Simulation summary

Calculations on As8Se3S (space group P3m1) with MACE-MPA-0 (machine-learned potential) (remark: doubtful: it includes the strain energy of another functional's geometry) yield a formation energy of 0.0 eV per atom.
Calculations on PbZrNSb (space group No. 156) (on the lattice of PbZrNAs) with GGA-PBE yield a density of states within about 0.2 eV of the Fermi level of 0.430 states/eV per atom and a mean Fermi velocity of 7.833 10⁵ m/s.